Simulation summary

At the the RPA on formation and cohesion (on r2SCAN's orbitals) level, hexagonal BaAl(BO$_{3}$)F$_{2}$ (BABF) (space group P6$_{3}$/m) shows a RPA atomization energy per atom of 5.90 eV per atom and a ΔE$_{f}$^RPA of -3.47 eV per atom.

At the the RPA on formation and cohesion (on r2SCAN's orbitals) level, tetragonal B$_{2}$AsP (space group I$\bar{4}$2d) shows a RPA atomization energy per atom of 4.67 eV per atom.

At the the RPA on formation and cohesion (on r2SCAN's orbitals) level, NiAs-type barium oxide shows a RPA atomization energy per atom of 4.91 eV per atom and a ΔE$_{f}$^RPA of -2.78 eV per atom. In experiments on BaO (Fm-3m), the cohesive energy is 235 kcal/mol (atomization energy per formula unit). In experiments on BaO (NaCl type, Fm-3m), the formation enthalpy is -553.5 kJ/mol (298 K).

According to the RPA on formation and cohesion (on r2SCAN's orbitals), orthorhombic TiMnSi (space group Pnma) has a RPA atomization energy per atom of 4.42 eV per atom.